Simulation summary

GeSi₉ [I4̄], Al_Ge center, 1-in-4 replacement; DFT-r2SCAN; lattice parameter a: 8.647 Å; unit cell dimension c: 5.462 Å; average bond length at the dopant site (4 nearest neighbors): 2.432 Å; relative variation of the volume per atom: 0.381 %
SbNbS₄ [P6̄m2]; PBE+D3(BJ); lattice parameter a: 3.421 Å; unit cell dimension c: 11.93 Å